zinc-blende ZnO, under biaxial strain of +3% in the (111) plane, other dimensions fixed / PBEsol / average distance from each atom to its closest neighbor 2.002 angstrom / minimum distance from Zn to its nearest neighbors 2.002 angstrom / longest center-to-vertex distance in the Zn coordination polyhedron 2.013 angstrom
RuO₂ (ruthenium dioxide) (P4₂/mnm), uniaxial strain ∥ [110]: +2.25%, transverse dimensions constant / PBEsol / average distance from each atom to its closest neighbor 1.952 angstrom / minimum distance from Ru to its nearest neighbors 1.933 angstrom / longest center-to-vertex distance in the Ru coordination polyhedron 1.993 angstrom
Ta3NbC2 (P3m1), on the lattice of Ta3VC2 / r2SCAN / average distance from each atom to its closest neighbor 2.157 angstrom / average of the 3 shortest interatomic distances from the Nb site 2.164 angstrom
TaHfWC₃ (I4mm), lattice fixed to that of TaNbWC₃ / r2SCAN / average distance from each atom to its closest neighbor 2.207 angstrom / average of the 6 shortest interatomic distances from the Hf site 2.231 angstrom
rock-salt SrS (Fm-3m), +2.4% uniaxial strain along [111], other dimensions held / PBEsol / average distance from each atom to its closest neighbor 3.012 angstrom / minimum distance from Sr to its nearest neighbors 3.012 angstrom / longest center-to-vertex distance in the Sr coordination polyhedron 3.012 angstrom
zinc-blende ZnS, under biaxial strain of +2% in the (001) plane, other dimensions fixed / PBEsol / average distance from each atom to its closest neighbor 2.351 angstrom / minimum distance from Zn to its nearest neighbors 2.351 angstrom / longest center-to-vertex distance in the Zn coordination polyhedron 2.351 angstrom
BeZnSeTe (P3m1), under biaxial strain of -1.5% in the (0001) plane, other dimensions fixed / PBEsol / average distance from each atom to its closest neighbor 2.309 angstrom / minimum distance from Be to its nearest neighbors 2.208 angstrom / longest center-to-vertex distance in the Be coordination polyhedron 2.403 angstrom
SiGe (P3̄m1), uniaxial strain ∥ [0001]: +3.6%, transverse dimensions constant / r2SCAN / average distance from each atom to its closest neighbor 2.417 angstrom / minimum distance from Ge to its nearest neighbors 2.439 angstrom / longest center-to-vertex distance in the Ge coordination polyhedron 2.479 angstrom
Hf2TiCN2 (P-3m1), on the lattice of Hf2ZrCN2 / PBEsol / average distance from each atom to its closest neighbor 2.265 angstrom / average of the 6 shortest interatomic distances from the Ti site 2.229 angstrom
NbTaN₂ (P3̄m1), lattice fixed to that of HfTaN₂ / PBEsol / average distance from each atom to its closest neighbor 2.241 angstrom / average of the 6 shortest interatomic distances from the Nb site 2.274 angstrom
β-cristobalite SiO2 (I-42d), +2.25% biaxial strain in the (001) plane, other dimensions held / r2SCAN / average distance from each atom to its closest neighbor 1.613 angstrom / minimum distance from Si to its nearest neighbors 1.613 angstrom / longest center-to-vertex distance in the Si coordination polyhedron 1.613 angstrom
GeSi3 (P3m1), -1.5% uniaxial strain along [0001], other dimensions held / r2SCAN / average distance from each atom to its closest neighbor 2.354 angstrom / minimum distance from Ge to its nearest neighbors 2.374 angstrom / longest center-to-vertex distance in the Ge coordination polyhedron 2.389 angstrom
rock-salt titanium carbide, +2.25% shear, axes [110] and [001] / PBEsol / average distance from each atom to its closest neighbor 2.147 angstrom / minimum distance from C to its nearest neighbors 2.147 angstrom / longest center-to-vertex distance in the C coordination polyhedron 2.147 angstrom
TiCu₂In (Fm3̄m), lattice fixed to that of TiCu₂Al / PBEsol / average distance from each atom to its closest neighbor 2.581 angstrom / average of the 8 shortest interatomic distances from the In site 2.581 angstrom
AlBN₂ (R3m), uniaxial strain ∥ [0001]: +1%, transverse dimensions constant / PBEsol / average distance from each atom to its closest neighbor 1.648 angstrom / minimum distance from Al to its nearest neighbors 1.810 angstrom / longest center-to-vertex distance in the Al coordination polyhedron 1.897 angstrom
C54 titanium disilicide (Fddd), uniaxial strain ∥ [010]: +1.5%, transverse dimensions constant / PBEsol / average distance from each atom to its closest neighbor 2.525 angstrom / minimum distance from Ti to its nearest neighbors 2.538 angstrom / longest center-to-vertex distance in the Ti coordination polyhedron 2.792 angstrom
D022 titanium trialuminide, under biaxial strain of +1.5% in the (001) plane, other dimensions fixed / PBEsol / average distance from each atom to its closest neighbor 2.738 angstrom / minimum distance from Al to its nearest neighbors 2.738 angstrom / longest center-to-vertex distance in the Al coordination polyhedron 2.885 angstrom
CuInSe2 (I-42d), on the lattice of CuInS2 / PBEsol / average distance from each atom to its closest neighbor 2.329 angstrom / average of the 4 shortest interatomic distances from the Se site 2.387 angstrom
WTiC (I4̄m2), lattice fixed to that of WMoC / PBEsol / average distance from each atom to its closest neighbor 2.001 angstrom / average of the 3 shortest interatomic distances from the Ti site 2.104 angstrom
YPd2In (Fm-3m), on the lattice of YAu2In / PBEsol / average distance from each atom to its closest neighbor 2.980 angstrom / average of the 8 shortest interatomic distances from the Pd site 2.980 angstrom